Simulation summary

wet-etch step in which aqueous F⁻ breaks the Si-Ge bond of the SiGe cluster model Si(OH)F2-GeH3, 3 additional explicit water molecules, 1 M etchant, associative mechanism | ωB97M-V/SMD//B3LYP-D4 (remark: this method missed its lab check; in ωB97M-V/SMD it lies below a neighboring minimum, so is no barrier from that side) | Gibbs free energy of the first transition state (Si-F bond formation) relative to the separated reactants at 25 °C: 14.8 kJ mol⁻¹ | Gibbs free energy change at 25 °C from the isolated reactants to the third transition state (transfer of hydrogen): 26.2 kJ mol⁻¹ | Gibbs free energy of the fourth transition state (H transfer) relative to the separated reactants at 25 °C: 35.4 kJ mol⁻¹
beta-Si3N4, vanadium-for-Si substitution, charge 0, spin 1/2, about Cs symmetry, nucleus: N with 2 Si at 1.72 Å and 1 V at 1.87 Å, 1.87 Å from the atom with the most spin | DD-PBE0 on HSE06 geometries | isotropic part of the nitrogen-14 hyperfine tensor: -4.03 MHz | axial part b of the ¹⁴N hyperfine interaction (A∥ = a_iso + 2b): 1.82 MHz | ¹⁴N nuclear quadrupole coupling constant: -1.67 MHz | net unpaired spin inside the atomic Voronoi polyhedron: 0.025 electrons
monoclinic ZrO2 (P21/c), Ga–Nb defect pair (Ga_Zr–Nb_Zr), most favourable atomic arrangement for each defect charge | HSE06 (remark: the pair may not be bound; the supercell may bias an open shell's anisotropy; not checked against measurements) | slope of defect formation energy vs. (001) biaxial tensile strain, charge state -2, Fermi level at VBM: 12 meV/% | strain derivative of the defect formation energy under uniaxial tension along [100], charge state -2, Fermi level at the VBM: -56 meV/%
HfZrO4 (Pc), Al on Zr's site next to W on Hf's site, polar orthorhombic phase, Hf and Zr in alternate (001) planes, charge -1, spin 1, about C1 symmetry, nucleus: Al with 6 O at 1.89 to 2.08 Å, part of the defect, 3.19 Å from the atom with the most spin | r2SCAN on HSE06 geometries | aluminum-27 nuclear quadrupole coupling eQV_zz/h: 2.41 MHz | net unpaired spin inside the atomic Voronoi polyhedron: 0.005 electrons